compound; space group; theory; volume per atom [Å³ per atom]
Hf4NiP; P4/mcc; PET-OMat-S (machine-learned potential); 17.9
Zn4Se2STe; Pm; optB88-vdW; 24.7